Simulation summary

elemental tantalum (space group Im-3m)
functional: DFT (r2SCAN)
electron-phonon resistivity at 300 K: 14.3 μΩ-cm
lab value: resistivity 13 μΩ cm (bcc, bulk)

cinnabar cadmium(II) telluride, (10-10) biaxial strain, ε = +1.2%
functional: Stillinger-Weber (force field)
energy difference ΔE with respect to the unstrained lattice: 1.068 meV atom⁻¹
⟨σ_∥⟩ (tension positive): 0.456 GPa

AlCuRu2 (space group P4/mmm)
functional: LAK
average DOS within approximately ±0.2 eV of the Fermi level: 0.771 states/eV per atom
mean magnitude of the group velocity on the Fermi surface: 3.792 10⁵ m/s

monoclinic indium(II) selenide
functional: rev-vdW-DF2
calculated smallest valence-to-conduction band gap at the same k-point: 1.033 eV
lab value: InSe (layered): smallest direct gap 1.42 eV (optical)